First-principles data

We ran MACE-MPA-0 (machine-learned potential) on HgBe3S2Se2 (space group Pmm2, #25) (+1.6% biaxial strain in the (001) plane) and found that its energy relative to the unstrained cell is 2.962 meV/atom and its mean in-plane stress, positive in tension is 1.570 GPa.
We ran HSE03 on K3ZnF6 (space group P-1, #2) (+1.5% biaxial strain in the (001) plane) and found that its energy relative to the unstrained cell is 1.061 meV/atom and its mean in-plane stress, positive in tension is 0.636 GPa.
When ZnCd2Se3 (space group P3m1, #156) (-2% uniaxial strain along [0001]) is calculated with PET-OMAD-S (machine-learned potential), the energy relative to the unstrained cell is 2.240 meV/atom and the uniaxial stress, positive in tension is -1.354 GPa.
When SnGeSeTe (space group R3m, #160) (+3% biaxial strain in the (0001) plane, other dimensions held) is calculated with DFT-PBEsol, the energy relative to the unstrained cell is 16.34 meV/atom and the mean in-plane stress, positive in tension is 3.105 GPa.
When Ni3InSn2 (space group P6/mmm, #191) (+3% biaxial strain in the (0001) plane, other dimensions held) is calculated with PET-OMat-S (machine-learned potential), the energy relative to the unstrained cell is 23.05 meV/atom and the mean in-plane stress, positive in tension is 6.408 GPa.
We ran SevenNet-0 (machine-learned potential) on beta-erbium dihydride (space group Fm-3m, #225) (+2% biaxial strain in the (110) plane) and found that its energy relative to the unstrained cell is 3.541 meV/atom and its mean in-plane stress, positive in tension is 2.547 GPa.
When α-Zn2V2O7 (space group C2/c) (-1% uniaxial strain along [001]) is calculated with SevenNet-0+D3(BJ) (machine-learned potential), the energy relative to the unstrained cell is 0.388 meV/atom and the uniaxial stress, positive in tension is -0.915 GPa.
When In4AlPAs4 (space group Imm2, #44) (+2% uniaxial strain along [100]) is calculated with PET-OMAD-S (machine-learned potential), the energy relative to the unstrained cell is 2.419 meV/atom and the uniaxial stress, positive in tension is 1.444 GPa.
When CsKH2S2 (space group Pm, #6) (+2% biaxial strain in the (100) plane) is calculated with optB88-vdW, the energy relative to the unstrained cell is 1.757 meV/atom and the mean in-plane stress, positive in tension is 0.497 GPa.
We ran DFT-PBEsol on zinc metatitanate (space group P-1, #2) (-1% biaxial strain in the (001) plane) and found that its energy relative to the unstrained cell is 1.071 meV/atom and its mean in-plane stress, positive in tension is -1.218 GPa.
When Mg2Zn2SSe3 (space group P3m1) (-1% uniaxial strain along [11-20]) is calculated with DFT-r2SCAN, the energy relative to the unstrained cell is 0.470 meV/atom and the uniaxial stress, positive in tension is -0.643 GPa.
When SiGe (space group P-6m2, #187) (-0.5% biaxial strain in the (0001) plane) is calculated with GFN1-xTB (tight binding), the energy relative to the unstrained cell is 0.591 meV/atom and the mean in-plane stress, positive in tension is -0.828 GPa.